First-principles data

| crystal | symmetry | case | theory | binding energy Eb of one inserted Ar atom [eV] | excess volume of the cell with one added Ar atom over the pristine cell [Å3] | Ar-induced change in net cell magnetic moment (one atom added) [μ_B] |
|---|---|---|---|---|---|---|
| Hg2CdTe3 | Cc | Ar in an interstitial position (Ar_i) | r2SCAN+rVV10 | -1.58 | 24.9 | 0.00 |
| HgCdTe2 | R3m | Ar in an interstitial position (Ar_i) | r2SCAN+rVV10 | -1.61 | 25.6 | 0.00 |